formula, symmetry, case, method, remark, m_e* [m_e]
Ba₂TiPbO₆, "Fm3̄m, cubic", -, PBEsol+U, -, 0.39
SnGeTiSiO₈, "I4̄m2, tetragonal", at 10 GPa, DFT-PBEsol, -, 0.48
Cs₃NbO₈, "I4̄2m, tetragonal", -, WC, -, 1.78
In4GaAl2P7, R3m, +3% uniaxial strain along [11-20], DFT-PBE, -, 0.10
TiSiC₂, "R3m, rhombohedral", -, DFT-PBE, -, 0.82
Cd2ZnS3, Imm2, -, DFT-r2SCAN, -, 0.17
Ge₄SSe₃, "Pm, monoclinic", -, rVV10, doubtful, 0.29
HfGeO₄, "Cmmm, orthorhombic", -, DFT-PBE, -, 0.31